Computed values

- ScZrCo2Al [#44]: r2SCAN + SOC magneto-crystalline anisotropy energy density K_MCA 0.094 MJ/m³, magnetocrystalline anisotropy (MCA) 0.023 meV per magnetic atom
- K3YIr2O9 [#194]: r2SCAN + SOC magneto-crystalline anisotropy energy density K_MCA -3.44 MJ/m³, magnetocrystalline anisotropy (MCA) -2.4 meV per magnetic atom
- FeNi2Cu [R-3m]: r2SCAN + SOC magneto-crystalline anisotropy energy density K_MCA -0.90 MJ/m³, magnetocrystalline anisotropy (MCA) -0.083 meV per magnetic atom
- Zr3Fe [#12]: r2SCAN + SOC magneto-crystalline anisotropy energy density K_MCA 0.11 MJ/m³
- V2Ni9Al [#123]: r2SCAN + SOC magneto-crystalline anisotropy energy density K_MCA -0.019 MJ/m³, magnetocrystalline anisotropy (MCA) -0.0078 meV per magnetic atom
- YFeBN [P4/nmm]: r2SCAN + SOC magneto-crystalline anisotropy energy density K_MCA -0.084 MJ/m³, magnetocrystalline anisotropy (MCA) -0.024 meV per magnetic atom
- FeRuRh6 [#123]: r2SCAN + SOC magneto-crystalline anisotropy energy density K_MCA 0.37 MJ/m³, magnetocrystalline anisotropy (MCA) 0.25 meV per magnetic atom
- Hf3MnPt12 [P4/mmm]: r2SCAN + SOC magneto-crystalline anisotropy energy density K_MCA -0.24 MJ/m³, magnetocrystalline anisotropy (MCA) -0.38 meV per magnetic atom
- VIrSi [#62]: r2SCAN + SOC magneto-crystalline anisotropy energy density K_MCA 0.87 MJ/m³, magnetocrystalline anisotropy (MCA) 0.23 meV per magnetic atom
- CaIr2O6 [#162]: r2SCAN + SOC magneto-crystalline anisotropy energy density K_MCA 0.070 MJ/m³, magnetocrystalline anisotropy (MCA) 0.025 meV per magnetic atom
- MnRh6Ir [#123]: r2SCAN + SOC magneto-crystalline anisotropy energy density K_MCA 0.96 MJ/m³, magnetocrystalline anisotropy (MCA) 0.66 meV per magnetic atom
- Fe4Pd5 [#193]: r2SCAN + SOC magneto-crystalline anisotropy energy density K_MCA -0.36 MJ/m³, magnetocrystalline anisotropy (MCA) -0.072 meV per magnetic atom
- Co3RhPt12 [#123]: r2SCAN + SOC magneto-crystalline anisotropy energy density K_MCA -0.17 MJ/m³, magnetocrystalline anisotropy (MCA) -0.084 meV per magnetic atom
- ScFe6Sn6 [P6/mmm]: r2SCAN + SOC magneto-crystalline anisotropy energy density K_MCA -1.40 MJ/m³, magnetocrystalline anisotropy (MCA) -0.32 meV per magnetic atom
- CrNi2B4 [#71]: r2SCAN + SOC magneto-crystalline anisotropy energy density K_MCA 0.39 MJ/m³, magnetocrystalline anisotropy (MCA) 0.13 meV per magnetic atom
- AgMnSe2 [#164]: r2SCAN + SOC magneto-crystalline anisotropy energy density K_MCA -1.10 MJ/m³, magnetocrystalline anisotropy (MCA) -0.56 meV per magnetic atom
- MnAlGe [Pnma]: r2SCAN + SOC magneto-crystalline anisotropy energy density K_MCA 0.35 MJ/m³, magnetocrystalline anisotropy (MCA) 0.094 meV per magnetic atom; vs experiment: MnAlGe (tetragonal, P4/nmm): magnetic anisotropy constant = 0.65 MJ/m³
- Fe3BO6 [#62]: r2SCAN + SOC magneto-crystalline anisotropy energy density K_MCA 0.014 MJ/m³, magnetocrystalline anisotropy (MCA) 0.0028 meV per magnetic atom
- V5NiPd4 [#123]: r2SCAN + SOC magneto-crystalline anisotropy energy density K_MCA -0.061 MJ/m³, magnetocrystalline anisotropy (MCA) -0.010 meV per magnetic atom
- La6FeTe2 [#189]: r2SCAN + SOC magneto-crystalline anisotropy energy density K_MCA 0.070 MJ/m³, magnetocrystalline anisotropy (MCA) 0.12 meV per magnetic atom
- LaCoP [I41md]: r2SCAN + SOC magneto-crystalline anisotropy energy density K_MCA 0.014 MJ/m³, magnetocrystalline anisotropy (MCA) 0.0053 meV per magnetic atom
- NaCr5Se8 [C2/m]: r2SCAN + SOC magneto-crystalline anisotropy energy density K_MCA 0.0090 MJ/m³, magnetocrystalline anisotropy (MCA) 0.0034 meV per magnetic atom
- FeIrBr6 [P-31c]: r2SCAN + SOC magneto-crystalline anisotropy energy density K_MCA -0.028 MJ/m³, magnetocrystalline anisotropy (MCA) -0.037 meV per magnetic atom
- CrFe4Ga [#74]: r2SCAN + SOC magneto-crystalline anisotropy energy density K_MCA 0.31 MJ/m³, magnetocrystalline anisotropy (MCA) 0.029 meV per magnetic atom, magnetic anisotropy field H_K 0.66 T, dimensionless magnetic hardness (κ) 0.53, theoretical maximum energy product 278 kJ/m³